Computed values

Calculations on Sr₃Ca₅Ru₂N₈ (space group P1, #1) with r2SCAN (remark: doubtful: the cell and its end members may not have kept one structure) yield a mixing enthalpy with respect to P1̄ Ca₄RuN₄ and P1̄ Sr₄RuN₄ of 14.47 meV/atom.

Calculations on Sr₅Ca₃Ru₂N₈ (space group P1, #1) with MS0 (remark: doubtful: it includes the strain energy of another functional's geometry) yield a mixing enthalpy with respect to P1̄ Ca₄RuN₄ and P1̄ Sr₄RuN₄ of 4.616 meV/atom.